Simulation summary

Formula, Space group, Method, Shear modulus (Hill average) [GPa], Young's modulus (Hill average) [GPa]
ZrTi5N6, C2/m, GFN1-xTB (tight binding), 112.0, 289.3